Computed values

[r2SCAN+rVV10] Co₂MoTaW₂ (Fmm2): energy of formation = 0.01 eV/atom
[r2SCAN+rVV10] I₆MgPb₂ (P3̄1m) (remark: doubtful: it includes the strain energy of another functional's geometry): energy of formation = -1.15 eV/atom
[r2SCAN] Au2InSn (R3m): energy of formation = -0.10 eV/atom
[BLYP] Hf₂O₇Y₂ (C2/m) (remark: doubtful: it includes the strain energy of another functional's geometry): energy of formation = -3.75 eV/atom
[PBEsol] Ba₂NbO₆Rh (Fm3̄m): energy of formation = -2.55 eV/atom
[r2SCAN+rVV10] SnO2 (I4/m) (remark: doubtful: it includes the strain energy of another functional's geometry): energy of formation = -1.83 eV/atom; vs expt.: SnO2 (rutile, P42/mnm): formation enthalpy -138.8 kcal/mol
[BLYP] Al₃RhRu₂ (Cmmm): energy of formation = -0.83 eV/atom
[SCAN] Sr2HfAlO6 (Fm-3m): energy of formation = -3.35 eV/atom
[LDA] Al₂GaSb₃ (P31m) (remark: doubtful: it includes the strain energy of another functional's geometry): energy of formation = -0.14 eV/atom
[LDA] Ag₂Cu₃Ir (P3̄m1): energy of formation = 0.13 eV/atom
[PBEsol] NbO₄Rh (I4₁md): energy of formation = -1.91 eV/atom
[GAM] AlBe₂CuTe₄ (I4̄2m) (remark: doubtful: it includes the strain energy of another functional's geometry): energy of formation = 0.13 eV/atom
[HSE06] Re3N (P-6m2): energy of formation = -0.09 eV/atom
[r2SCAN] β-Lu₂O₇Si₂: energy of formation = -3.52 eV/atom
[r2SCAN+D3(BJ)] Bi₄Sb₂Se₃ (P3̄m1): energy of formation = -0.19 eV/atom
[optB88-vdW] Pt₃V₂Zn (P4/mmm) (remark: doubtful: it includes the strain energy of another functional's geometry): energy of formation = -0.56 eV/atom
[r2SCAN] TaAuCo (P63/mmc): energy of formation = 0.08 eV/atom
[PET-OMat-S (machine-learned potential)] half-Heusler ZrPdGe (F-43m): energy of formation = -0.78 eV/atom
[r2SCAN] Ca₃In₂Sn (Cmmm): energy of formation = -0.62 eV/atom
[PET-OMat-S (machine-learned potential)] LaRuSi (P4/nmm): energy of formation = -0.79 eV/atom
[PET-OMat-S (machine-learned potential)] MoN₄Ta₂W (Amm2): energy of formation = -0.78 eV/atom
[LAK] SeSiY₂ (I4₁/amd) (remark: doubtful: it includes the strain energy of another functional's geometry): energy of formation = -1.42 eV/atom
[r2SCAN] S₂Se₄Ta₂W (Cm) (remark: doubtful: it includes the strain energy of another functional's geometry): energy of formation = -0.93 eV/atom
[MACE-MPA-0 (machine-learned potential)] Cs2AgAuTe2 (P-6m2): energy of formation = -0.70 eV/atom
[PBEsol] AgBi₃Sn₂ (Cc): energy of formation = 0.17 eV/atom
[HSE06] C₄Hf₂TaW (Cmmm) (remark: doubtful: it includes the strain energy of another functional's geometry): energy of formation = -0.66 eV/atom
[r2SCAN+D4] Al₄AsSb₃ (Pmm2): energy of formation = -0.31 eV/atom
[PBEsol] ScCo2Si2 (I4/mmm): energy of formation = -0.86 eV/atom
[MACE-MPA-0+D3(BJ) (machine-learned potential)] Be₂Mg₂SeTe₃ (P4̄m2): energy of formation = -0.56 eV/atom
[r2SCAN] CaMgLaAg (F-43m): energy of formation = -0.16 eV/atom
[r2SCAN+rVV10] BaO₁₂SrTa₄ (P2/m) (remark: doubtful: it includes the strain energy of another functional's geometry): energy of formation = -3.35 eV/atom
[r2SCAN] Ag₂CaS₂ (I4₁/amd): energy of formation = -1.02 eV/atom